Within DFT-r2SCAN, Cd2SeTe [Pmc21] is found to have a calculated width of the largest electronic gap close to E_F of 1.023 eV and a calculated HOMO-LUMO gap of 1.023 eV.
Within PET-OMAD-S+D3(BJ) (machine-learned potential), a nanosheet of ZnSnTe2 [P63mc] (thickness of 3 layers) is found to have a cleaving energy of 0.6 J m-2.
A zinc-for-bismuth substitution in Bi4Si3O12 [I-43d] (1 out of 8) was studied in DFT (LDA) (remark: doubtful: it includes the strain energy of another functional's geometry), where its substitution energy E_sub equals 2.3 eV.
Within DFT-PBEsol, a cobalt-for-tantalum substitution in wolframite-type TaInO4 (1 out of 4) is found to have a substitution energy E_sub of 9.0 eV.
Cu substituting for Ni (site 2 of 2) in FeCoNiB3 [Cm] (1 in 6) was studied in optB86b-vdW (remark: doubtful: it includes the strain energy of another functional's geometry), where its substitution energy E_sub equals 1.3 eV.
Within DFT-HSE06, a thin (10-10)-oriented layer of GaY6As2 (~14 Å thick, indexed on the ordered crystal's axes, outermost Y replaced by Lu) is found to have a density of states N(E) averaged over approximately E_F ± 0.2 eV of 0.674 states/eV per atom.
A germanium-for-antimony substitution in NiPdSb [F-43m] (1 out of 8) was studied in DFT-r2SCAN, where its substitution energy E_sub equals 0.5 eV.
Within vdW-DF3-opt1, the (11-20) surface of TiSi2C3 [P3m1] (9.4 Å slab) is found to have an electron affinity χ of 4.1 eV.
Within DFT-HSE06, the (11-20) surface of Ga5Sr [P6/mmm] (4.6 Å slab) is found to have a calculated band gap of 0.0 eV.
Within r²SCAN+rVV10+SOC, a neutral gold vacancy (5-fold site) in Sn4Au3Ba2Ge [P-4m2] (supercell size: 30 atoms) is found to have a density of states N(E) averaged over approximately E_F ± 0.4 eV of 0.385 states/eV per atom.
Within DFT-HSE06, the (11-20) surface of Au3In4Bi3 [P3m1] (6.7 Å film) (remark: doubtful: it includes the strain energy of another functional's geometry) is found to have a surface energy per unit area of 0.3 J m-2.
Within DFT-HSE06, a boron-for-carbon substitution in CaLa2CBi [P4/mmm] (16.7% B doping) is found to have a density of states N(E) averaged over approximately E_F ± 0.4 eV of 0.394 states/eV per atom.
Within DFT-PBEsol, a thin (110)-oriented layer of Ir2WTi3 (around 9 Å thick, {110} surface in the parent cubic setting, substitutional Rh on the outermost Ir sites) is found to have a mean nearest-neighbour (NN) spacing of 2.598 Å, a vertical distance between the top and bottom atoms of 6.625 Å and a shortest interatomic distance between a substituted site and the remainder of the film of 2.494 Å.
Ge substituting for Si (3-fold site) in Hf2Ni2Si3 [P21/m] (1 in 12) was studied in DFT-HSE06, where its substitution energy E_sub equals 0.5 eV.
Within DFT-PBEsol, the (001) surface of VTi2C2 [C2/m] (16.6 Å slab) is found to have an electron work function of 3.1 eV.
Within DFT-HSE06, Pd2Ni2AgIn5 [P3m1] is found to have a density of states N(E) averaged over approximately E_F ± 0.4 eV of 0.323 states/eV per atom.
An arsenic-for-oxygen substitution (3-fold site) in Al6Ca4O13 [I-43m] (1 out of 26) was studied in TASK, where its calculated HOMO-LUMO gap equals 2.025 eV.
Within DFT-r2SCAN, ZnNi4Sc [F-43m] is found to have a density of states N(E) averaged over approximately E_F ± 0.4 eV of 0.700 states/eV per atom.
A scandium-for-tantalum substitution in monoclinic TaLaO4 (1 out of 4) was studied in DFT-PBEsol, where its total spin magnetic moment of the cell equals 2 μB and its maximum spin magnetic moment on a single atom equals 0.449 μB.
Within rev-vdW-DF2, the (010) surface of PdHf2Si2 [C2/m] (7.8 Å slab) (remark: doubtful: it includes the strain energy of another functional's geometry) is found to have a surface energy per unit area of 2.5 J m-2.
Ru2Sc3Mg [P4/mmm] was studied in rMS-RPBEl, where its density of states N(E) averaged over approximately E_F ± 0.4 eV equals 0.562 states/eV per atom.
Within DFT-r2SCAN, a neutral Ti vacancy (site 2 of 2) in HfTi3N4 [I4/mmm] (32-atom cell) is found to have a density of states N(E) averaged over approximately E_F ± 0.4 eV of 0.371 states/eV per atom.
A neutral Ba vacancy (13-fold site) in Ba2SrMg [P4mm] (32-atom cell) was studied in DFT-r2SCAN, where its average outward displacement of the defect's nearest neighbors equals -0.031 Å and its largest host-atom relaxation distance equals 0.135 Å.
Within HSE06+D3(BJ), a nanosheet of Sn5S8Se2 [C2/m] (thickness of 2 layers) (remark: doubtful) is found to have an electron effective mass of 0.39 m_0.
Within HSE12s, the (101) surface of Zn4Au5Ge [P4/mmm] (9.4 Å slab) is found to have an electron work function of 4.1 eV.
A sulfur-for-nitrogen substitution (site 3 of 6) in TiZrN2 [P4mm] (1 out of 24) was studied in DFT-PBEsol, where its substitution energy E_sub equals 3.3 eV.
A copper-for-lead substitution in TiPbLa2O6 [R3] (1 out of 4) was studied in DFT-PBEsol, where its substitution energy E_sub equals 1.2 eV.
A palladium-for-platinum substitution (next to 3 Ca, 3 In, 1 La and 4 Pt) in In2Pt4LaCa [P-6m2] (1 out of 16) was studied in HSE12s, where its density of states N(E) averaged over approximately E_F ± 0.4 eV equals 0.363 states/eV per atom.
Within r²SCAN-L, neutral interstitial nickel in Sn2Ni [Fm-3m] (nickel-rich, 24 atoms/cell) (remark: doubtful: it includes the strain energy of another functional's geometry) is found to have a formation energy E_f of 1.3 eV.
Within DFT-HSE06, a vanadium-for-hafnium substitution (next to 3 N) in Zr3Hf3CN3 [Cm] (1 out of 9) is found to have a density of states N(E) averaged over approximately E_F ± 0.4 eV of 0.321 states/eV per atom.
MnCa2O4 [Pbam] was studied in TASK, where its net magnetization equals 0.4 Bohr magnetons per atom.
Within WC, La2PtPdP2 [Amm2] is found to have a density of states N(E) averaged over approximately E_F ± 0.4 eV of 0.409 states/eV per atom.